{"formula": "freestanding (0001)-oriented film of wurtzite ZnO (P63mc, 10 cation layers thick)", "case": "2 by 2 cell, the positive face taking up 2 F⁻ and the negative face the same number of H⁺ for every 36 Å²", "xc": "r2SCAN+rVV10", "remark": "not checked against measurements; sensitive to the arrangement of H; the k-mesh can miss a band edge", "IP of the P+ surface [eV]": 6.85, "ionization energy (IE) at the face with negative polarization charge [eV]": 4.37, "electron affinity (EA) on the face with positive polarisation charge [eV]": 5.93, "electron affinity E_vac − E_C on the side with negative bound polarization charge [eV]": 3.44, "calculated E_gap (counting any surface states) [eV]": 0.92}
{"formula": "gaseous MnCp(CO)(PF3)", "case": "name: carbonyl(cyclopentadienyl)(trifluorophosphine)manganese", "xc": "binary-encounter-Bethe (BEB) theory on Hartree-Fock orbitals with an ωB97M-V threshold", "remark": "not checked against measurements; a ground state's spin is unsure", "total electron-impact ionization cross section at 50 eV [Å²]": 17.8, "total electron-impact ionization cross section at 70 eV [Å²]": 19.9, "total electron-impact ionization cross section at 100 eV [Å²]": 20.4, "total electron-impact ionization cross section at 200 eV [Å²]": 17.6, "total electron-impact ionization cross section at 500 eV [Å²]": 11.1, "total electron-impact ionization cross section at 1000 eV [Å²]": 6.93}
{"formula": "Cl(ads) on WSi₂(112) (tetragonal, Si termination, Si precoverage 12.1 nm⁻²)", "case": "A = 1.24 nm²", "xc": "RPBE//rev-vdW-DF2", "remark": "the same calculation in rev-vdW-DF2 missed its lab check on clean surfaces; the surface itself rearranges", "adsorption energy E_ads (negative = bound) [eV]": -2.93, "change in adsorbate binding energy from the clean surface (positive = weakened, negative = strengthened) [eV]": 0.56}
{"formula": "non-crystalline In–Ga–Zn oxide with [In]:[Ga]:[Zn] = 3:1:1", "case": "O atom (neighbours Zn at 1.89 Å (which has 4 O), In at 2.19 Å (6 O), In at 2.21 Å (5 O), In at 2.27 Å (5 O); 3.0 Å from the defect) at an O vacancy (charge 0; the missing O was bonded to 3 In and 1 Zn; nearest metals In at 2.0 Å, In at 2.1 Å, Zn at 2.5 Å, In at 2.7 Å and Zn at 2.9 Å)", "xc": "r²SCAN", "remark": "such values missed their lab check; a learned potential made the glass; it may ionize in a larger cell; the sign means little, as η is near 1", "¹⁷O NMR quadrupolar coupling parameter C_Q [MHz]": 1.88, "EFG asymmetry parameter η": 0.99}
{"formula": "a-SiO₂ with OH:Si = 1:6 (Si₃₆O₇₅H₆ cell)", "case": "reaction Si-OH + H2S → Si-SH + H2O of one molecule with one Si-OH bond, one site selected for low TS energy, d(Si–O) = 1.61 Å, ∠Si–O–H = 125°, attacked Si with 4 O neighbors, leaving O with 1 H and 1 Si", "xc": "r2SCAN+rVV10", "remark": "the glass is a bond-switching model", "zero-point energy correction to the pre-reaction complex energy (relative to the free gas and the empty glass) [eV]": 0.08, "ZPVE correction to the reaction energy (free molecule and guest-free glass as reactants, by-product released to the gas phase) [eV]": 0.05}
{"formula": "Si0.5Ge0.5(100), with OH on each dimer's Si and H on its Ge, on alternate sides of the row", "case": "etch step (*GeH)(*Si)2Si(OH) + HF(g) → (*Si)2SiF(OH) + *GeH2 (HF breaking the Si-Ge dimer bond), at a site where one Si atom starts bonded to O at 1.66, Si at 2.35, Si at 2.37, Ge at 2.47 Å, 1.22 nm² cell", "xc": "rev-vdW-DF2//r2SCAN+rVV10", "remark": "r2SCAN+rVV10 missed its lab check on barriers; one random arrangement of the alloy", "activation barrier relative to the adsorbed state [eV]": 1.49, "ΔE_TS (relative to the separated reactants) [eV]": 0.85, "activation energy of the reverse reaction [eV]": 2.24}
{"formula": "Re (rhenium)", "sg": "P6₃/mmc, #194", "case": "Sb diffusion by exchange with a vacancy, Re-site substitutional–vacancy pair, vacancy also on the Re site", "xc": "r²SCAN", "Q_Bader(Sb), lowest-energy state [e]": 0.06, "Sb magnetic moment in the lowest-energy configuration [μB]": 0, "defect-induced volume change upon relaxation, lowest-energy state [Å^3]": 0.0, "minimum Sb-Re distance in the ground state [Å]": 2.76}
{"formula": "hydroxyl-covered β-Ga₂O₃(010) slab with 5.8 terminal and 5.8 bridging OH per nm² of surface", "case": "Si atom (in Cl5Si2; bonded to 2 Cl and Si, and to 2 O of the surface) of the adsorbed product of the step O-H* + Si2Cl6 → O-Si(SiCl3)Cl2* + HCl (SiCl3 = trichlorosilyl), coverage = 0.73/nm2", "xc": "PBEsol ΔSCF on r2SCAN+rVV10 geometries", "remark": "not checked against measurements; the product may have lower forms", "ΔE_B(Si 2p3/2) relative to Si coordinated by 3 Cl and one Si in Si₂Cl₆ gas [eV]": -1.89}
{"formula": "HfZrO₄ (HZO)", "sg": "Pc, #7", "case": "O-site vacancy adjacent to a Mg substitutional on Hf (V_O–Mg_Hf), polar orthorhombic phase, Hf and Zr in alternate (001) planes, charge -1, spin 1/2, on the O site with 2 Hf and 1 Zr at a mean 2.11 Å, about C1 symmetry, nucleus: Mg with 5 O at 2.09 to 2.19 Å, part of the defect, 3.97 Å from the atom with the most spin", "xc": "HSE", "remark": "the isotropic part lacks core polarization", "²⁵Mg principal hyperfine coupling constant of smallest magnitude [MHz]": -10.1, "principal value of A(²⁵Mg) with the second-largest magnitude [MHz]": -10.1, "largest-magnitude principal value of the ²⁵Mg hyperfine tensor [MHz]": -12.4}
{"formula": "BH₂OC(CF₃)(CHC(CF₃)(O))* → BHOC(CF₃)(CHC(CF₃)(O))* + H* on Ir(100)", "xc": "optB88-vdW//rev-vdW-DF2", "remark": "the same calculation in rev-vdW-DF2 missed its lab check", "E_a,app (from the gas-phase reactant) [eV]": -1.69}
{"formula": "TiN/o-HfO₂/TiN stack in short circuit ((001)-oriented Pca2_1 film, Ti-terminated (111) electrodes)", "case": "8 cation planes thick, rock-salt TiN strained to fit the film, abrupt single-domain model, polarization counted from cubic fluorite, with 1/2 O added and 1/2 H added for each outermost cation at its top interface, polarized toward the top interface", "xc": "PBEsol on r2SCAN+rVV10 geometries", "remark": "not checked against measurements", "E_⊥ in the film (normal to the film plane, negative if opposing P) [MV/cm]": 0.6}
{"formula": "rutile germanium dioxide", "sg": "P4₂/mnm, #136", "case": "S diffusing interstitially, path: the lowest for long-range travel along one line, charge 0", "xc": "r²SCAN", "remark": "a rival form or path lies close; not checked against measurements", "migration energy E_m at ΔV/V_0 = -1.5% (hydrostatic) [eV]": 0.756, "migration energy E_m at ΔV/V_0 = +1.5% (hydrostatic) [eV]": 0.843, "diffusion barrier at -2% equibiaxial strain in the (001) plane [eV]": 0.510, "diffusion barrier at +2% equibiaxial strain in the (001) plane [eV]": 1.058, "minimum hopping barrier among orientations at ε = -1% under uniaxial stress σ ∥ [100] [eV]": 0.852, "minimum hopping barrier among orientations at ε = +1% under uniaxial stress σ ∥ [100] [eV]": 0.923}
{"formula": "wurtzite aluminum nitride", "case": "Ti substitutional on Al adjacent to a Li substitutional on Al (Ti_Al–Li_Al), charge -2, spin 1/2, about Cs symmetry, nucleus: Ti with 4 N at 1.86 to 2.16 Å, part of the defect and with the most spin", "xc": "r2SCAN on HSE06 geometries", "remark": "not checked against measurements", "C_Q(⁴⁷Ti) [MHz]": 26.4}
{"formula": "MgZn₃Se₄", "sg": "P-43m, #215", "case": "Sb substitutional on Mg (Sb_Mg), atomically ordered alloy", "xc": "r²SCAN", "d_NN(Sb–Se) at q = +3 [Å]": 2.54, "Sb displacement from the ideal lattice site, charge state +3 [Å]": 0.01, "d_NN(Sb–Se) at q = +2 [Å]": 2.67, "Sb displacement from the ideal lattice site, charge state +2 [Å]": 0.00, "d_NN(Sb–Se) at q = +1 [Å]": 2.76, "Sb displacement from the ideal lattice site, charge state +1 [Å]": 0.00}
{"formula": "wurtzite GaN", "sg": "P63mc", "case": "Fe on Ga's site next to Mg on Ga's site, charge -1, Cs symmetry, atom: the defect's Mg, with 4 N as neighbours", "xc": "r²SCAN", "Einstein wavenumber ν̃_E in the stiffest direction with the remaining atoms held fixed [cm^-1]": 405, "ν̃_E (intermediate-stiffness axis, all other atoms fixed) [cm^-1]": 397, "Einstein-oscillator wavenumber ν̃_E for one atom vibrating along its axis of smallest force constant in an otherwise rigid lattice [cm^-1]": 380}
{"formula": "CHCHCHC adsorbed on the Ru/Si-terminated (110) facet of RuSi with CsCl-type structure at an Si precoverage of 14.4 per nm²", "case": "A = 0.97 nm²", "xc": "RPBE//rev-vdW-DF2", "remark": "the same calculation in rev-vdW-DF2 missed its lab check on clean surfaces; the surface itself rearranges", "formation energy w.r.t. CH₄(g) + H₂(g) [eV]": 5.67, "change in adsorbate binding energy from the clean surface (positive = weakened, negative = strengthened) [eV]": -0.95}